## dissociative ionization of gas-phase SiH2(OH)2 by electron impact to give SiH(OH)2⁺ + H + 2e⁻
B2GP-PLYP-D3(BJ)//ωB97X-D3(BJ) results
remark: not checked against measurements
thermodynamic energy threshold E_thr at 0 K: 10.73 eV

## the gas-phase dissociative electron attachment e⁻ + OsO2Cl2 → OsOCl2⁻ + O
CCSD(T)//ωB97X-D3(BJ) results
remark: not checked against measurements; a large triples correction
thermodynamic energy threshold E_thr at 0 K: 2.38 eV

## gas-phase dissociative electron attachment e⁻ + Mo(EtCp)2H2 → Mo(EtCp)2H + H⁻
r2SCAN-D4//ωB97X-D3(BJ) results
remark: not checked against measurements
thermodynamic energy threshold E_thr at 0 K: 2.09 eV

## electron-induced fragmentation of gas-phase SeF into F⁺, a neutral selenium atom and 2 outgoing electrons
r2SCAN-D4//ωB97X-D3(BJ) results
remark: not checked against measurements
thermodynamic energy threshold E_thr at 0 K: 21.01 eV

## gas-phase ion-pair formation e⁻ + InH3(py) → InH2(py)⁺ + H⁻ + e⁻, py: pyridine
PBE0-D3(BJ)//ωB97X-D3(BJ) results
remark: not checked against measurements
thermodynamic energy threshold E_thr at 0 K: 7.63 eV

## electron-induced fragmentation of gas-phase InBr into Br⁺, a neutral indium atom and 2 outgoing electrons
ωB97M-V//ωB97X-D3(BJ) results
remark: not checked against measurements
thermodynamic energy threshold E_thr at 0 K: 15.49 eV

## dissociative ionization of gas-phase PtCl2(CO)2 by electron impact to give PtCl(CO)2⁺ + Cl + 2e⁻
ωB97M-V//ωB97X-D3(BJ) results
remark: not checked against measurements
thermodynamic energy threshold E_thr at 0 K: 11.75 eV

## the gas-phase dissociative electron attachment e⁻ + HfH2F → HfHF⁻ + H
CCSD(T)//ωB97X-D3(BJ) results
remark: not checked against measurements; a structure keeps a stray imaginary mode
thermodynamic energy threshold E_thr at 0 K: 2.39 eV

## the gas-phase dissociative ionization e⁻ + Zr(GeH3)Cl3 → ZrCl3⁺ + GeH3 + 2 e⁻
B2GP-PLYP-D3(BJ)//ωB97X-D3(BJ) results
remark: not checked against measurements
thermodynamic energy threshold E_thr at 0 K: 10.30 eV

## gas-phase dissociative electron attachment e⁻ + BMe2(NEtMe) → BMe2 + NEtMe⁻
B2GP-PLYP-D3(BJ)//ωB97X-D3(BJ) results
remark: not checked against measurements
thermodynamic energy threshold E_thr at 0 K: 4.64 eV

## gas-phase dissociative ionization e⁻ + WMe6 → WMe5⁺ + CH3 + 2 e⁻
B2GP-PLYP-D3(BJ)//ωB97X-D3(BJ) results
remark: not checked against measurements
thermodynamic energy threshold E_thr at 0 K: 8.01 eV

## the gas-phase ion-pair formation e⁻ + SbFBr2 → SbBr2⁺ + F⁻ + e⁻
PBE0-D3(BJ)//ωB97X-D3(BJ) results
remark: not checked against measurements
thermodynamic energy threshold E_thr at 0 K: 9.27 eV

## gas-phase dissociative ionization e⁻ + GeH3(NMe2) → GeH2(NMe2)⁺ + H + 2 e⁻
r2SCAN-D4//ωB97X-D3(BJ) results
remark: not checked against measurements
thermodynamic energy threshold E_thr at 0 K: 9.74 eV

## BH⁻ formation from gaseous BH(AsH3) by electron-induced dipolar dissociation with loss of AsH3⁺
ωB97M-V//ωB97X-D3(BJ) results
remark: not checked against measurements; a ground state's spin is unsure; a species has a lower, rearranged form; the neutral has a lower form
thermodynamic energy threshold E_thr at 0 K: 9.74 eV

## gas-phase dissociative ionization e⁻ + ZnEt(vinyl) → ZnEt⁺ + C2H3 + 2 e⁻
r2SCAN-D4//ωB97X-D3(BJ) results
remark: not checked against measurements
thermodynamic energy threshold E_thr at 0 K: 10.25 eV

## reaction RuH(CO)4(g) + e⁻ → RuH(CO)3(g) + CO⁺(g) + 2e⁻
ωB97M-V//ωB97X-D3(BJ) results
remark: not checked against measurements
thermodynamic energy threshold E_thr at 0 K: 15.47 eV